DFT results

At the r²SCAN+rVV10 level, a (11-26)-oriented surface of Na2SnGeI3Br3 (R3) shows a surface energy per unit area of 0.19 J/m2.
At the DFT-r2SCAN level, Si5As2 (Cmcm) shows an elastic shear modulus of 42 GPa and a modulus of elasticity of 101 GPa.
According to r²SCAN+rVV10, ErCl3 (Fddd) has an elastic shear modulus of 4 GPa and a modulus of elasticity of 12 GPa.
At the r²SCAN, from the Fermi surface level, ordered Cu2Ga2.5Al0.5 (P-3m1) shows an average unscreened plasma frequency of 7.21 eV.